[LDA] Nb3CN2 [P-6m2], neutral N antisite on the C site (N_C), supercell size: 24 atoms, reference: pure elements (remark: doubtful: it includes the strain energy of another functional's geometry): defect formation enthalpy ΔHf = -2.56 eV
[MACE-MPA-0 (machine-learned potential)] zinc-blende InAs [F-43m], neutral In self-interstitial (In_i), In-rich environment, 32 atoms per supercell: defect formation enthalpy ΔHf = 2.42 eV
[AM05] In2GaN3 [P3m1], neutral N vacancy defect (Vac_N) (site 1 of 6), supercell size: 36 atoms, reference: pure elements (remark: doubtful: it includes the strain energy of another functional's geometry): defect formation enthalpy ΔHf = 1.33 eV
[PBE] Al2PAs [Cm], neutral As vacancy defect (Vac_As), -3.6% biaxial strain in the (11-20) plane (cubic {110}), 36-atom supercell, referenced to the pure elements (remark: doubtful: it includes the strain energy of another functional's geometry): defect formation enthalpy ΔHf = 2.90 eV
[PBEsol] CrF3 [R-3c], neutral F interstitial, 32-atom cell, Cr-rich: defect formation enthalpy ΔHf = 3.55 eV
[SevenNet-l3i5 (machine-learned potential)] FeCo2NiB4 [Amm2], neutral B vacancy defect (Vac_B) (next to 2 B, 3 Co, 2 Fe and 2 Ni), supercell size: 24 atoms, reference: pure elements: defect formation enthalpy ΔHf = 1.02 eV
[PBE] RhIrO4 [Cmmm], neutral Ir vacancy defect (Vac_Ir), supercell size: 24 atoms, reference: pure elements (remark: doubtful: it includes the strain energy of another functional's geometry): defect formation enthalpy ΔHf = 4.01 eV
[r2SCAN] In4AlGaN6 [Cm], neutral In vacancy defect (Vac_In) (site 1 of 4), supercell size: 36 atoms, reference: pure elements (remark: doubtful: it includes the strain energy of another functional's geometry): defect formation enthalpy ΔHf = 6.10 eV
[SevenNet-0 (machine-learned potential)] IrPtO4 [P-3m1], neutral O vacancy defect (Vac_O) (next to 3 Ir), supercell size: 24 atoms, reference: pure elements (remark: doubtful: it includes the strain energy of another functional's geometry): defect formation enthalpy ΔHf = 3.23 eV
[r2SCAN] alpha-PbO2 [Pbcn], neutral Pb vacancy defect (Vac_Pb), Pb-rich environment, 24 atoms per supercell: defect formation enthalpy ΔHf = 9.69 eV
[PBEsol] NiCuSb2 [P-3m1], neutral Cu antisite on the Ni site (Cu_Ni), supercell size: 36 atoms, reference: pure elements: defect formation enthalpy ΔHf = 0.78 eV
[PBEsol] Na3BiO4 [P2/c], neutral Na vacancy defect (Vac_Na) (site 3 of 3), supercell size: 32 atoms, reference: pure elements: defect formation enthalpy ΔHf = 4.25 eV
[PBE+D3(BJ)] Pt3Se4Te2 [P-3m1], neutral Te self-interstitial (Te_i), supercell size: 36 atoms, reference: pure elements: defect formation enthalpy ΔHf = 3.22 eV
[PBEsol] PdNiSi4 [R-3m], neutral Ni antisite on the Si site (Ni_Si) (10-fold site), supercell size: 24 atoms, reference: pure elements: defect formation enthalpy ΔHf = -0.57 eV
[PBE+D3] Suzuki-type Li6MgCl8 [Fm-3m], neutral Cl vacancy defect (Vac_Cl) (5-fold site), supercell size: 30 atoms, reference: pure elements (remark: doubtful: it includes the strain energy of another functional's geometry): defect formation enthalpy ΔHf = 4.72 eV
[PBEsol] Hg2ZnTe3 [C2], neutral Zn-on-Te antisite (4-fold site), under -2% of biaxial strain in the (100) plane (on the ordered crystal's own axes), 24-atom cell, from the pure elements: defect formation enthalpy ΔHf = 1.35 eV
[PET-OMat-S (machine-learned potential)] HfTi4N5 [C2/m], neutral Ti vacancy defect (Vac_Ti) (site 1 of 2), supercell size: 30 atoms, reference: pure elements: defect formation enthalpy ΔHf = 2.89 eV
[r2SCAN] Cs2PtC2 [P-3m1], neutral C vacancy defect (Vac_C), supercell size: 30 atoms, reference: pure elements: defect formation enthalpy ΔHf = 4.10 eV
[LDA] TiMoSe2Te2 [P3m1], neutral Ti vacancy, 24-atom cell, from the pure elements (remark: doubtful: it includes the strain energy of another functional's geometry): defect formation enthalpy ΔHf = 3.49 eV
[PBE] In2Ga2N3As [Pm], neutral N vacancy defect (Vac_N) (site 3 of 3), supercell size: 32 atoms, reference: pure elements: defect formation enthalpy ΔHf = 1.59 eV
[r2SCAN] KSn2Cl5 [Fmmm], neutral Cl vacancy (4-fold site), 32-atom cell, from the pure elements (remark: doubtful: it includes the strain energy of another functional's geometry): defect formation enthalpy ΔHf = 3.76 eV
[PET-OMat-S (machine-learned potential)] GaAl4PAs4 [R3m], neutral Ga antisite on the P site (Ga_P), supercell size: 40 atoms, reference: pure elements: defect formation enthalpy ΔHf = 3.11 eV
[r2SCAN] AuCu3-type YIn3 [Pm-3m], neutral Y vacancy defect (Vac_Y), In-rich environment, 32 atoms per supercell (remark: doubtful: it includes the strain energy of another functional's geometry): defect formation enthalpy ΔHf = 0.30 eV
[rVV10] Hf4TaS6Te4 [P-3m1], neutral Te self-interstitial (Te_i), supercell size: 45 atoms, reference: pure elements: defect formation enthalpy ΔHf = 2.83 eV
[r2SCAN] Ga2Al2SbAs3 [Amm2], neutral As-on-Sb antisite, 48-atom cell, from the pure elements: defect formation enthalpy ΔHf = -0.86 eV
[AM05] In2AlN3 [Cmc2_1], neutral Al vacancy defect (Vac_Al), supercell size: 24 atoms, reference: pure elements (remark: doubtful: it includes the strain energy of another functional's geometry): defect formation enthalpy ΔHf = 8.80 eV
[PBE+D3(BJ)] SiGe5N8 [Pm], neutral N vacancy defect (Vac_N) (site 1 of 8), supercell size: 28 atoms, reference: pure elements (remark: doubtful: it includes the strain energy of another functional's geometry): defect formation enthalpy ΔHf = 3.50 eV
[rSCAN] LiCdPtSn [F-43m], neutral Sn antisite on the Pt site (Sn_Pt), supercell size: 32 atoms, reference: pure elements (remark: doubtful: it includes the strain energy of another functional's geometry): defect formation enthalpy ΔHf = 2.75 eV
[PBEsol] In2GaAlO6 [P-6m2], neutral O vacancy defect (Vac_O) (next to 1 Al), supercell size: 30 atoms, reference: pure elements: defect formation enthalpy ΔHf = 4.73 eV
[r2SCAN] GeO [P4/nmm], neutral Ge vacancy, 32-atom cell, Ge-rich (remark: doubtful: it includes the strain energy of another functional's geometry): defect formation enthalpy ΔHf = 1.10 eV
[PBE] GaAl2BN4 [Fmm2], neutral Ga antisite on the Al site (Ga_Al) (site 1 of 2), supercell size: 32 atoms, reference: pure elements: defect formation enthalpy ΔHf = 1.86 eV
[SevenNet-0+D3(BJ) (machine-learned potential)] BiSbSeTe2 [Cm], neutral Sb antisite on the Se site (Sb_Se) (6-fold site), supercell size: 30 atoms, reference: pure elements: defect formation enthalpy ΔHf = 0.86 eV